{"formula": "C2Hf3N", "sg": "P-3m1, No. 164", "case": "Mg at an interstitial site (Mg_{i})", "xc": "r²SCAN", "binding energy of a single interstitial Mg atom [eV]": -8.55, "insertion voltage for a single Mg atom [V]": -4.27, "lattice volume expansion due to a single magnesium interstitial [Å^3]": 18.9, "change in total magnetization of the cell upon insertion of one Mg atom [μ_B]": 0.00}
{"formula": "InNSc2", "sg": "P6_3/mmc, No. 194", "case": "Mg at an interstitial site (Mg_{i})", "xc": "r²SCAN", "binding energy of a single interstitial Mg atom [eV]": -2.36, "insertion voltage for a single Mg atom [V]": -1.18, "lattice volume expansion due to a single magnesium interstitial [Å^3]": 20.2, "change in total magnetization of the cell upon insertion of one Mg atom [μ_B]": 0.00}
{"formula": "Hf12N7Zr", "sg": "R-3, No. 148", "case": "Mg at an interstitial site (Mg_{i})", "xc": "r²SCAN", "binding energy of a single interstitial Mg atom [eV]": -5.24, "insertion voltage for a single Mg atom [V]": -2.62, "lattice volume expansion due to a single magnesium interstitial [Å^3]": 19.6, "change in total magnetization of the cell upon insertion of one Mg atom [μ_B]": 0.00}
{"formula": "InN (indium nitride)", "sg": "F-43m, No. 216", "case": "Mg at an interstitial site (Mg_{i})", "xc": "r²SCAN", "binding energy of a single interstitial Mg atom [eV]": -0.74, "insertion voltage for a single Mg atom [V]": -0.37, "lattice volume expansion due to a single magnesium interstitial [Å^3]": 18.3, "change in total magnetization of the cell upon insertion of one Mg atom [μ_B]": 0.00}